A $\mathrm{Sb_{Mo}}$ center in α-MoB$_{2}$ (1/18 substitution) was studied in GGA-PBEsol, where its energy of substitution equals 6.03 eV.
Within r²SCAN, a $\mathrm{Bi_{As}}$ center (8-fold site) in NbAs$_{2}$ in C2/m (1/24 substitution) is found to have an energy of substitution of 1.59 eV.
A $\mathrm{Ag_{Ti}}$ center in 1T-TiS$_{2}$ (1/9 substitution) was studied in DFT-LDA (remark: doubtful: it includes the strain energy of another functional's geometry), where its energy of substitution equals 5.82 eV.
Mn substituting for Ta in L12 TaCo3 in Pm-3m (1 in 8) was studied in r2SCAN+rVV10 (remark: doubtful: it includes the strain energy of another functional's geometry), where its energy of substitution equals 0.38 eV.
Within DFT-LDA, Bi substituting for Sb in MgAgSb in I-4c2 (1 in 8) (remark: doubtful: it includes the strain energy of another functional's geometry) is found to have an energy of substitution of 0.25 eV.
Within r²SCAN, a $\mathrm{Pd_{Ni}}$ center in D019 Ni$_{3}$In (1/18 substitution) is found to have an energy of substitution of -0.33 eV.
Within HSE, a $\mathrm{Cd_{Ag}}$ center in AgAl$_{4}$ in I4/mmm (1/5 substitution) (remark: doubtful: it includes the strain energy of another functional's geometry) is found to have an energy of substitution of 0.53 eV.
Within GGA-PBEsol, Fe substituting for Ni (site 3 of 3) in Pt6Ni5Si in C2/m (1 in 15) (remark: doubtful) is found to have an energy of substitution of -0.27 eV.
Within HSE, a $\mathrm{Zn_{Al}}$ center in B2 CoAl in Pm$\bar{3}$m (1/16 substitution) is found to have an energy of substitution of 1.11 eV.
Within DFT-LDA, a $\mathrm{Pb_{Ga}}$ center in BaZn$_{3}$Ga$_{4}$ in P4/mmm (1/16 substitution) (remark: doubtful: it includes the strain energy of another functional's geometry) is found to have an energy of substitution of 0.38 eV.
Within r²SCAN, a $\mathrm{Si_{Al}}$ center in Ti$_{2}$MnPt$_{2}$CuAl$_{2}$ in P$\bar{4}$m2 (1/8 substitution) is found to have an energy of substitution of 0.91 eV.
Within SevenNet-0 (machine-learned potential), a $\mathrm{Si_{C}}$ center (next to 6 Zr) in YZr$_{3}$C$_{2}$S$_{2}$ in P3m1 (1/8 substitution) is found to have an energy of substitution of 1.22 eV.
A $\mathrm{Pt_{Zn}}$ center (site 1 of 2) in 4H-ZnS in P6$_{3}$mc (1/16 substitution) was studied in r²SCAN, where its energy of substitution equals 3.24 eV.
Within HSE, Lu substituting for Y in Y2IrPdC in P4/mmm (1 in 12) (remark: doubtful: it includes the strain energy of another functional's geometry) is found to have an energy of substitution of 0.06 eV.
A $\mathrm{In_{Cd}}$ center (site 3 of 4) in ordered CdSe$_{0.5}$Te$_{0.5}$ in Cm (1/16 substitution) was studied in GGA-PBEsol, where its energy of substitution equals 0.74 eV.
A $\mathrm{Mn_{Ni}}$ center (site 2 of 2) in TiCoNi$_{6}$ in P4/mmm (1/24 substitution) was studied in GAM (remark: doubtful: it includes the strain energy of another functional's geometry), where its energy of substitution equals -0.03 eV.
Within r2SCAN+D3(BJ)-ATM, a $\mathrm{Sn_{Ga}}$ center in AgZn$_{2}$GaSe$_{4}$ in Pm (1/4 substitution) is found to have an energy of substitution of 1.20 eV.
Within MACE-MPA-0 (machine-learned potential), Zr substituting for Ti (next to 2 Al, 12 Co and 2 Ti) in Ti2TaCo8Al in Pmm2 (1 in 4) is found to have an energy of substitution of -0.09 eV.
Sb substituting for Ag in Zr2AgSe4 in I41/amd (1 in 4) was studied in r²SCAN, where its energy of substitution equals 2.54 eV.
As substituting for O (next to 4 La) in La2Sn2O7 in Fd-3m (1 in 28) was studied in r2SCAN+D3(BJ)-ATM, where its energy of substitution equals 11.63 eV.
A $\mathrm{Sb_{Si}}$ center (5-fold site) in ZrNi$_{2}$Si$_{3}$ in C2/m (1/24 substitution) was studied in PET-OMat-S (machine-learned potential), where its energy of substitution equals 1.46 eV.
Within r²SCAN, Ag substituting for Ti in gamma-TiAl in P4/mmm (1 in 16) is found to have an energy of substitution of 1.15 eV.
A $\mathrm{S_{F}}$ center (site 2 of 3) in Ba$_{2}$F$_{5}$ in Ibam (1/20 substitution) was studied in r²SCAN (remark: doubtful), where its energy of substitution equals -2.77 eV.
Within MS1, a $\mathrm{Al_{W}}$ center in D019 WIr$_{3}$ (1/6 substitution) (remark: doubtful: it includes the strain energy of another functional's geometry) is found to have an energy of substitution of -0.98 eV.